Crystal & Symmetry & Case & Theory & Result \\
\hline
MgHfPtZn & F-43m & +0.75% biaxial strain in the (001) plane & PBEsol & volume 16.7 Å³ per atom \\
monoclinic Th3S3H3IBr2 & Cm & - & r2SCAN+rVV10 & computed smallest direct gap 3.594 eV \\